Computed values

r2SCAN+rVV10//rev-vdW-DF2 run on the reaction Ti(N(CH3)2)* → Ti* + N(CH3)2* on Si-terminated C54-TiSi2(111) (remark: this method puts whole depositions too far uphill) finished: ΔE_r (each adsorbed species calculated separately) = 0.37 eV
rev-vdW-DF2 run on the reaction CH3CCC(CH3)O* → CH3CCCCH3* + O* on Al/Ni-terminated NiAl(110) (remark: not checked against measurements) finished: ΔE_r (each adsorbed species calculated separately) = -0.28 eV